First-principles data

Al1 As6 Ga1 In4 [Cm] | r2SCAN+D3(BJ) | electron effective mass: 0.03 m_e